Computed values

V_As near the interface of coherently strained In0.5Ga0.5P on GaAs(001), 2.1 Å into the GaAs from interface 1, at a site bonded to 4 Ga / HISS (remark: one site in one model; the defect moves or rebonds away from this site; not converged with the cell's size; the same calculation in HSE06 missed its lab check) / thermodynamic charge transition level ε(-1/-3) referenced to the GaAs valence band maximum 1.11 eV
bare InAs film surface, (110) orientation, reaction NH3 → NH2* + H* (dissociative adsorption), 1.57 nm² cell / transition-state theory on rev-vdW-DF2//r2SCAN+rVV10 (remark: r2SCAN+rVV10 missed its lab check on barriers) / log10 of the surface reaction rate constant in s⁻¹, starting from the adsorbed state, at 400 °C -0.4